Calculated properties

Within r2SCAN+U shifted to the HSE06 gap, monoclinic iron tin tungsten oxide FeSnWO6 (C2/c) is found to have a refractive index in the long-wavelength limit of 2.35, an ε_∞ of 5.51, a refractive index at 589 nm of 2.61, a zero-frequency electronic birefringence Δn(0) of 0.189, a 589 nm birefringence of 0.439 and a direct-transition absorption onset at α = 1 × 10⁴ cm⁻¹ of 1.96 eV. Within r2SCAN shifted to the HSE06 gap, monoclinic cesium rubidium silver fluoride Cs4Rb3AgF8 (C2/m) is found to have a refractive index in the long-wavelength limit of 1.52, an ε_∞ of 2.30, a refractive index at 589 nm of 1.53, a zero-frequency electronic birefringence Δn(0) of 0.003, a 589 nm birefringence of 0.003 and an Abbe number (ν_d) of 73.